[PBEsol ΔSCF on r²SCAN+rVV10 geometries] Mo(110)-(2×1) with 0.5 ML of O in threefold hollow sites, surface Mo atom (bonded to H, O and 10 Mo, and to As of the adsorbate; 1.1 Å below the adsorbate-free surface's top heavy atom; one of 2 alike) beside reacted AsH3 (split into AsH (on Mo) and 2 × H (on Mo)), coverage 0.89 × 10¹⁴ cm⁻² (remark: its lab check passed, but had no case like this; other products may be lower): Mo 3d5/2 binding energy (referenced to the Fermi level, calibrated to one measured line) = 228.01 eV, Mo 3d5/2 relative binding energy (substrate line set to zero) = 0.12 eV